Na<sub>5</sub>PuO<sub>6</sub> [C2/m], at a temperature of 300 K; DFT (r2SCAN); phonon frequency at 50% of cumulative κ<sub>lat</sub> (grain size 100 nm) 88 cm^-1; phonon frequency at 90% of cumulative κ<sub>lat</sub> (grain size 100 nm) 524 cm^-1